RuIrO4 (Cmmm, orthorhombic), substitutional N on the O site (next to 2 Ir and 1 Ru), 1 out of 16 / r2SCAN+D3(BJ)-ATM / electronic density of states near the Fermi level (within about 0.4 eV) 0.445 states/eV per atom
InSiTe3, substitutional Ga on the In site in a sheet, 1 out of 6 / HSE06 hybrid DFT (remark: doubtful: it includes the strain energy of another functional's geometry) / energy of substitution 0.50 eV
zinc germanium diarsenide (P-4m2, tetragonal), substitutional Sn on the Ge site, 1 out of 8 / DFT (PBEsol) / electronic density of states near the Fermi level (within about 0.4 eV) 0.076 states/eV per atom
Nb2V2N5 (Cm, monoclinic) / SCAN / electronic density of states near the Fermi level (within about 0.4 eV) 0.403 states/eV per atom
Ba3Au4Cu2 (C2/m, monoclinic) / DFT (PBEsol) / formation energy per atom -0.49 eV/atom
Co5RhNi5 (P1) / MACE-MPA-0 (machine-learned potential) / mean atomic volume 11.3 Å3/atom
(101) MgV2Ir3 surface (P4/mmm, tetragonal), 8.2 Å slab / HISS / computed E_gap 0.00 eV
CaZn2AlSi (I-4m2, tetragonal) / PET-OMAD-S (machine-learned potential) / elastic constant C44 41.30 GPa / isotropic Poisson ratio (VRH) 0.268 / longitudinal wave speed cL in a polycrystal 5.302 km/s / speed of sound (shear waves, polycrystal) 2.987 km/s / elastic Debye temperature θD 378.4 K
(11-20) AgMnSe2 surface (R3m, rhombohedral), 3.7 Å slab / r2SCAN meta-GGA (remark: not the ground state) / E_vac − EF 5.31 eV
HfTa4Nb5 (P4/mmm), (101) surface, 12.9 Å film / r2SCAN meta-GGA / E_surf 2.39 J m-2
GdFe2B2 (I4/mmm, tetragonal), neutral Gd-on-Fe antisite, supercell size: 25 atoms / r2SCAN meta-GGA / electronic density of states near the Fermi level (within about 0.4 eV) 0.586 states/eV per atom / DOS spin polarization near EF -28.22 % / net spin magnetisation per cell 55.44 μ_B / highest spin magnetic moment among all atomic sites 6.858 μ_B
IrPt7Ni2 (Cm, monoclinic) / DFT (PBEsol) / average distance between Ir and its 12 nearest neighbours 2.746 Å / average distance between Pt and its 12 nearest neighbours 2.729 Å
Ni8Sb (I4/mmm, tetragonal) / PBEsol+SOC / magnetic moment 0.20 μB per atom
In4Al3GaS6Se2, nanosheet / HSE06@PBE / computed E_gap 2.89 eV
TiCu2Ag2Al (Amm2, orthorhombic) / LAK (remark: doubtful: it includes the strain energy of another functional's geometry) / formation energy per atom 0.04 eV/atom
ScSb5Se6Te3 (Cm), sheet, 1 layer / HISS (remark: doubtful) / ionization energy 5.13 eV
Fr2NaInF6 (Fm-3m) / SCAN+rVV10 (remark: doubtful: it includes the strain energy of another functional's geometry) / formation energy per atom -3.01 eV/atom
Y2RuAgC (P4/mmm, tetragonal), substitutional Pt on the Ag site, 1 out of 6 / HISS / electronic density of states near the Fermi level (within about 0.4 eV) 0.380 states/eV per atom
KFeSSe (P2, monoclinic), neutral S vacancy, supercell size: 32 atoms / r2SCAN+rVV10 / net spin magnetisation per cell 0.000 μ_B / highest spin magnetic moment among all atomic sites 3.380 μ_B
Ta5VCN5 (P3m1, trigonal), substitutional Sn on the vanadium site, 1 out of 4 / r2SCAN+rVV10+SOC / electronic density of states near the Fermi level (within about 0.4 eV) 0.325 states/eV per atom
Y2RuPt3Ga4 (P-4m2, tetragonal), neutral Pt-on-Ga antisite (site 1 of 3), 30-atom supercell, referenced to the pure elements / r2SCAN meta-GGA (remark: doubtful: it includes the strain energy of another functional's geometry) / formation enthalpy 0.66 eV
HfSn2S3Se3, sheet / TM (remark: doubtful) / EA 5.43 eV
Zr2CoS4 (Cm, monoclinic) / HSE06 hybrid DFT / highest spin magnetic moment among all atomic sites 1.660 μ_B
ZrRuSb (F-43m), (110) surface, 11.1 Å film / TM / electronic density of states near the Fermi level (within about 0.2 eV) 0.974 states/eV per atom
(100) FeIr2Ni surface (I-4m2, tetragonal), 5.5 Å slab / HSE06 hybrid DFT / computed E_gap 0.00 eV
(001) CaPd4P2 surface (P42/mnm, tetragonal), 9.2 Å slab / HISS / electronic density of states near the Fermi level (within about 0.2 eV) 0.445 states/eV per atom
Ti2VRuO6 (R3, rhombohedral), neutral Ti vacancy (site 2 of 2), 40-atom supercell, referenced to the pure elements / HSE06 hybrid DFT (remark: doubtful: it includes the strain energy of another functional's geometry) / formation enthalpy 3.34 eV
CdHg2S3 (Cmc21, orthorhombic), substitutional In on the Hg site, 1 out of 12 / HSE06 hybrid DFT / computed maximum bandgap in the neighbourhood of the Fermi energy 0.933 eV / computed gap between the highest occupied and lowest unoccupied levels 0.000 eV
RhNiCu4 (P4/mmm, tetragonal) / r2SCAN meta-GGA / bulk modulus B 188 GPa
(11-20) CaMgAu4In2 surface (R-3m, rhombohedral), 11.9 Å slab / r2SCAN meta-GGA / E_surf 0.76 J m-2
(110) Pb3Sn2S3Se2 surface (I4mm, tetragonal), 8.9 Å slab / HSE06 hybrid DFT / computed E_gap 1.15 eV
(100) AgInGeO4 surface (I-4, tetragonal), 10.8 Å slab / DFT (PBEsol) / computed E_gap 0.87 eV